Calculated properties

When Sr₃BiN(110)/CaF₂(110) is calculated with r2SCAN+rVV10 with HSE06 band edges, the valence band step from the substrate to the film is 6.82 eV and the conduction band step from the substrate to the film is -1.95 eV.
We ran DFT (r2SCAN) on amorphous ZrO₁.₄₅N₀.₃₆ on an InGaSb₂ substrate (remark: a learned potential made the glass; this method failed its lab check) and found that its gate dielectric density is 5.311 g/cm^3 and its optical permittivity of the dielectric is 5.245.